Computed values

- ThSbSe(001) surface in P4/nmm, tetragonal, sites: 1: RPA, on RPBE's structures nitrogen adsorption energy in the random phase approximation 0.55 eV